intermetallic Zr2Rh5Ir (space group Pbam), iridium-193 Mössbauer spectra / r2SCAN / quadrupolar splitting for Ir: -1.37 mm/s / Ir-site V_zz: -8.88 ×10²¹ V/m² / Ir-site field-gradient asymmetry parameter: 0.03
Bi3ScO6 (bismuth scandium oxide) (space group R-3), tin atom occupying a bismuth lattice site (Sn_Bi), in the growth that favours it most / r2SCAN with HSE06 band edges / energy of defect formation with the Fermi level at the gap centre: 0.93 eV
intermetallic FeCo3Ga2 (space group P-3m1) / r2SCAN with spin–orbit coupling / m_L(Fe) with spins along the c direction: 0.046 μB / orbital moment μ_L of Fe for spins parallel to the a axis: 0.046 μB
Sc2MgPt2 (space group Immm) / r2SCAN / Pt-site V_zz: 25.4 ×10²¹ V/m² / Pt-site field-gradient asymmetry parameter: 0.69